Calculated properties

Compound  Space group  Functional  Result
MgHfCo₂  Fm-3m  r²SCAN  d_NN(Hf–Co) 2.67 Å; d_NN(Mg–Co) 2.67 Å
VS₂ (vanadium disulfide)  R3m  r²SCAN+rVV10  electron band mass 1.90 m0
Ti₆Mo₅Ni  Cmmm  r²SCAN  DOS at E_F 1.05 per eV per atom
La₅Y₃As₈  R-3m  r²SCAN+rVV10  elastic tensor component C11 137 GPa; elastic tensor component C12 38.5 GPa; elastic tensor component C13 52.0 GPa; elastic tensor component C33 125 GPa; elastic tensor component C44 62.3 GPa; elastic tensor component C14 -18.4 GPa